First-principles data

clean W(110), reaction SiMe2(NMe2)2 → C6H17N2Si* + H* (by C-H scission; SiMe2(NMe2)2 = bis(dimethylamino)dimethylsilane), supercell area 1.13 nm², p_gas = 10 Pa; transition-state theory on r²SCAN+rVV10 (remark: this method missed its lab check on sticking probabilities; with estimated vibrations); activation energy of the reaction from the adsorbed state, from the local Arrhenius slope at 250 °C: 0.09 eV; log10 A (s⁻¹), reaction from the adsorbed state, 250 °C: 12.4; log10(k/s⁻¹) from the adsorbed state at 250 °C: 11.5; log10(k_rev/s⁻¹) at 250 °C: 5.7; log10 of the reactive uptake coefficient at 250 °C: 0.0